Computed values

| compound | symmetry | functional | remark | net spin moment [μB per atom] |
|---|---|---|---|---|
| TiSiO4 | I41/amd | DFT-r2SCAN | - | 0.00 |
| LaNbSi3 | P6_3/mmc | DFT-PBEsol | - | 0.00 |
| Sr2Ir2Ge | Immm | DFT-r2SCAN | - | 0.00 |
| LaCrAsO6 | Cc | r2SCAN+U | - | 0.00 |
| K3Sr | Pm-3m | DFT-r2SCAN | - | 0.00 |
| AgZn2GaS4 | I-4 | DFT-r2SCAN | - | 0.00 |
| PbNiO3 | R3c | DFT-r2SCAN | - | 0.00 |
| Gd3CuO6 | Cmmm | r2SCAN+U | the magnetic order is undecided | 0.70 |
| Bi2GeS4 | R-3m | rev-vdW-DF2 | - | 0.00 |
| Mg2In2SeS4 | P-3m1 | r2SCAN+rVV10 | - | 0.00 |
| GaAl3As4 | P-43m | HSEsol | - | 0.00 |
| macedonite (PbTiO3) | - | DFT-r2SCAN | - | 0.00 |
| half-Heusler LaPdBi | - | DFT-r2SCAN | - | 0.00 |
| Cu2InAlO4 | P-3m1 | DFT-r2SCAN | - | 0.00 |
| AgHg2BS4 | Pmn2_1 | r2SCANh | - | 0.00 |
| Ag5In2Cl12 | C2/m | HSEsol | - | 0.03 |